zincite (zinc oxide); PBEsol (remark: doubtful); static k value: 10.6; vs experimental value: static permittivity 9.26